At the ωB97M-V//ωB97X-D3(BJ) level, the gas-phase dissociation LiCp⁺ → Li + Cp⁺ (remark: not checked against measurements) shows a dissociation energy at 0 K of 4.42 eV.